Calculated properties

crystal, symmetry, case, functional, remark, result
GaIn2AlO4F4, "Cm, no. 8", -, r2SCAN meta-GGA, -, total (electronic + ionic) dielectric constant 9.9
MgRh2In, Fm-3m, -, AM05, -, density of states N(E) averaged over approximately EF ± 0.2 eV 0.344 states/eV per atom; ⟨vF⟩ 6.742 10⁵ m/s
PbCd5Te6 (lead cadmium telluride), "R3, no. 146", -, r2SCAN meta-GGA, -, directional harmonic mean hole mass ⟨1/mh*⟩⁻¹ 0.748 m₀
Al2Cu2SeS3, "C2, no. 5", -, HSE06 hybrid DFT, -, calculated energy band gap 2.86 eV
PbCaS2 (lead calcium sulfide), "R-3m, no. 166", -, MACE-MPA-0 (machine-learned potential), -, volume per atom 25.3 Å^3/atom
Rh2CdMg3 intermetallic, "Cmmm, no. 65", -, r2SCAN meta-GGA, -, density of states N(E) averaged over approximately EF ± 0.2 eV 0.404 states/eV per atom
Ca2Mg3Zn intermetallic, "R-3m, no. 166", -, DFT (PBEsol), -, formation enthalpy -0.14 eV per atom
Cu3Au-type SnNi3, -, -, SOGGA11, -, density of states N(E) averaged over approximately EF ± 0.4 eV 1.080 states/eV per atom
LaCuS2, P3m1, +1.5% shear strain between [0001] and [1-100], HSE06 hybrid DFT, without LO-TO splitting, top zone-centre optical mode 311 cm-1
SrHg2In2 intermetallic, "I4/mmm, no. 139", -, rev-vdW-DF2, -, calculated energy band gap 0.00 eV
BaBi2Al2O7 (barium bismuth aluminum oxide), "R32, no. 155", -1.5% biaxial strain parallel to (0001), r2SCAN meta-GGA, -, elastic strain energy 3.585 meV/atom; average in-plane stress (σxx + σyy)/2 (tensile > 0) -2.175 GPa
Al2GaPAs2, "I-4m2, no. 119", -2% strain applied along the [001] axis, PET-MAD-S 1.6 (machine-learned potential), -, volume per atom 21.9 Å^3/atom
Zn4SeTe3, R-3m, -, SevenNet-0 (machine-learned potential), -, volume per atom 22.7 Å^3/atom
NiCo4 intermetallic, "I4/m, no. 87", -, r2SCAN+rVV10, -, magnetization M 1.60 Bohr magnetons per atom
MgSc3Mn2 intermetallic, "P4/mmm, no. 123", -, WC, -, calculated energy band gap 0.00 eV
Pb5C2Ge3, R3m, at 4 GPa, r2SCAN meta-GGA, -, density of states N(E) averaged over approximately EF ± 0.2 eV 0.193 states/eV per atom